Simulation summary

At the DD-PBE0 on HSE06 geometries level, the fluorine-carbon pair (FO–CO) in bixbyite indium oxide (charge 0, spin 1/2, about C1 symmetry, nucleus: In with 5 O at 2.18 to 2.21 Å and 1 C at 2.33 Å, 2.33 Å from the atom with the most spin) (remark: this charge is never the stable one) shows a quadrupole coupling eQVzz/h of ¹¹⁵In of 157 MHz and a net spin on the atom (in its Voronoi cell) of 0.057 electrons.